First-principles data

HfNbMo2 in P4/mmm by GGA-PBEsol (remark: without LO-TO splitting) -> highest-frequency Γ mode without LO–TO splitting 246 cm-1
Pb$_3$Mg$_2$S$_3$Se$_2$ in R3m by PET-MAD-S 1.6 (machine-learned potential) -> Voigt–Reuss–Hill shear modulus 30.68 GPa, isotropic Young's modulus in the Voigt–Reuss–Hill (VRH) scheme 78.30 GPa, c$_{11}$ 91.26 GPa, c$_{12}$ 37.31 GPa, c$_{13}$ 42.27 GPa, c$_{33}$ 99.68 GPa
RbKTe in P4/nmm by HSE -> heat of formation -1.10 eV atom⁻¹
CuNiP in F$\bar{4}$3m by GGA-PBEsol -> bulk modulus B$_0$ 174 GPa
BaRh in P6$_3$/mmc by optB86b-vdW (remark: doubtful: it includes the strain energy of another functional's geometry) -> heat of formation -0.16 eV atom⁻¹
Mo$_2$AsP in Pmc2$_1$ by PET-OMAD-S (machine-learned potential) -> Voigt–Reuss–Hill shear modulus 93.82 GPa, isotropic Young's modulus in the Voigt–Reuss–Hill (VRH) scheme 241.3 GPa, Poisson's ratio (Voigt–Reuss–Hill average) 0.286, polycrystalline longitudinal elastic wave velocity v$_l$ 6.170 km s⁻¹, polycrystalline transverse sound velocity 3.379 km s⁻¹, elastic-constant Debye temperature T$_D$ 454.4 K
Cs$_3$RbPd$_2$TeSe$_3$ in P1 by GGA-PBEsol -> heat of formation -0.87 eV atom⁻¹
TaNbC$_2$ in R3m by HSE -> computed energy band gap 0.00 eV
InGa$_2$AlSb$_4$ in Amm2, biaxially strained by -3% in the (100) plane by r²SCAN (remark: without LO-TO splitting) -> highest-frequency Γ mode without LO–TO splitting 328 cm-1
IrNi$_7$ in Fm$\bar{3}$m by GGA-PBEsol -> net magnetization 0.53 Bohr magnetons per atom
HgPt$_3$Al$_8$ in Pm$\bar{3}$m by rev-vdW-DF2 -> cell volume per atom 18.2 Å³/atom
ZrTi$_2$GeO$_8$ in Pmmm by SevenNet-0 (machine-learned potential) (remark: doubtful: the cell and its end members may not have kept one structure) -> enthalpy of mixing ΔH$_{mix}$ from the Pmmm end members Zr$_3$GeO$_8$ and Ti$_3$GeO$_8$ 34.63 meV/atom
Al$_2$PTaO$_8$ in Cmmm by SevenNet-l3i5 (machine-learned potential) -> heat of formation -2.51 eV atom⁻¹
AgCuHfSe$_3$ in Cmcm by r2SCAN-L (remark: doubtful) -> electron effective mass m* 0.40 m_e
CsCaCO$_3$F in P$\bar{6}$m2 by GGA-PBEsol -> Voigt–Reuss–Hill shear modulus 20.82 GPa, isotropic Young's modulus in the Voigt–Reuss–Hill (VRH) scheme 55.31 GPa, c$_{11}$ 83.01 GPa, c$_{12}$ 35.64 GPa, c$_{13}$ 39.31 GPa
TaCuGa$_2$ in P4/mmm by r²SCAN -> heat of formation -0.20 eV atom⁻¹
Al3GaSi2O10 in Pnn2 by GGA-PBEsol -> cell volume per atom 11.0 Å³/atom
CsYTe$_2$ in P$\bar{3}$m1 by PET-OMat-S (machine-learned potential) -> Voigt–Reuss–Hill shear modulus 14.83 GPa, isotropic Young's modulus in the Voigt–Reuss–Hill (VRH) scheme 37.34 GPa, c$_{11}$ 44.03 GPa, c$_{12}$ 14.55 GPa, c$_{13}$ 15.51 GPa, c$_{33}$ 54.80 GPa
Cd$_2$Zn$_3$O$_5$ in Cm, uniaxial strain ∥ [100]: +2.4%, transverse dimensions constant by r2SCAN+D4+SOC -> computed minimum direct band gap 0.481 eV; vs experiment: Cd0.4Zn0.6O (alloy, wurtzite, P63mc): optical gap 2.95 eV (direct, electrodeposited polycrystalline film, optical transmission)
Mg$_2$Ga$_2$O$_5$ in R3m by r²SCAN -> heat of formation -2.39 eV atom⁻¹
B2 FeSi, biaxially strained by -2% in the (110) plane by HSE -> cell volume per atom 9.7 Å³/atom
YHfCu$_4$Al$_2$ in P$\bar{6}$m2 by GGA-PBEsol -> computed energy band gap 0.00 eV
SbSeO in I4/mmm by LDA -> c$_{11}$ 142.9 GPa, c$_{12}$ 86.70 GPa, c$_{13}$ 55.83 GPa, c$_{33}$ 120.4 GPa, c$_{44}$ -104.2 GPa
Lu$_2$RhNi in P4/mmm by r²SCAN (remark: doubtful) -> density of states within about 0.2 eV of the Fermi energy 0.453 states/eV per atom